Computed values

the O-site F dopant in amorphous InGaZnO (In/Ga/Zn = 2/3/1) (at an O site originally bonded to Ga at 1.88 Å, Ga at 2.02 Å, Zn at 2.12 Å, In at 2.22 Å) was studied in DFT-r2SCAN (remark: a learned potential made the glass; not checked against measurements; one site in one model), where its energy of reaction of ½F2 with the oxygen vacancy of charge 0 to give a filled site of charge +1 (Fermi level at the bottom of the conduction band, negative if energetically favourable) equals -5.10 eV and its energy of reaction of ½F2 with the oxygen vacancy of charge +2 to give a filled site of charge +1 (Fermi level at the bottom of the conduction band, negative if energetically favourable) equals -4.26 eV. a substitutional fluorine impurity (F_O) in amorphous InGaZnO4 prepared by melt quenching at 3 K/ps (at an O site originally bonded to Ga at 1.84 Å, In at 2.06 Å, In at 2.12 Å) was studied in HISS (remark: a learned potential made the glass; not checked against measurements; one site in one model), where its energy of reaction of ½F2 with the oxygen vacancy of charge 0 to give a filled site of charge +1 (Fermi level at the bottom of the conduction band, negative if energetically favourable) equals -4.27 eV and its energy of reaction of ½F2 with the oxygen vacancy of charge +2 to give a filled site of charge +1 (Fermi level at the bottom of the conduction band, negative if energetically favourable) equals -5.24 eV. Cl on O's site in amorphous In-Ga-Zn oxide (In:Ga:Zn = 5:1:6) (at an O site originally bonded to Zn at 1.94 Å, Zn at 1.97 Å, Zn at 2.03 Å, In at 2.10 Å) was studied in HSE06 (relaxed in HSE06) (remark: a learned potential made the glass; not checked against measurements; one site in one model), where its energy of reaction of ½Cl2 with the oxygen vacancy of charge 0 to give a filled site of charge +1 (Fermi level at the bottom of the conduction band, negative if energetically favourable) equals -1.97 eV and its energy of reaction of ½Cl2 with the oxygen vacancy of charge +2 to give a filled site of charge +1 (Fermi level at the bottom of the conduction band, negative if energetically favourable) equals -1.40 eV. the F-for-O substitution in amorphous In-Ga oxide with 3 In to every 1 Ga (at an O site originally bonded to In at 2.13 Å, In at 2.21 Å, In at 2.31 Å, In at 2.64 Å) was studied in DFT-HSE06 (remark: a learned potential made the glass; not checked against measurements; one site in one model), where its energy of reaction of ½F2 with the oxygen vacancy of charge 0 to give a filled site of charge +1 (Fermi level at the bottom of the conduction band, negative if energetically favourable) equals -5.34 eV and its energy of reaction of ½F2 with the oxygen vacancy of charge +2 to give a filled site of charge +1 (Fermi level at the bottom of the conduction band, negative if energetically favourable) equals -4.13 eV.